Simulation summary

When carbon at a substitutional site neighboring indium at a substitutional site (C_Si–In_Si) in diamond cubic Si (charge 0, spin 1/2, about Cs symmetry, nucleus: Si with 4 Si at 2.34 to 2.36 Å, 2.34 Å from the atom with the most spin, mean of 2 alike) is calculated with DFT-HSE06 (remark: the cell is far too small for this state; the isotropic part lacks core polarization), the smallest-magnitude principal value of the ²⁹Si hyperfine tensor is 2.59 MHz, the ²⁹Si A-tensor principal component of second-largest magnitude is 3.19 MHz and the largest-magnitude principal value of the ²⁹Si hyperfine tensor is -10.2 MHz.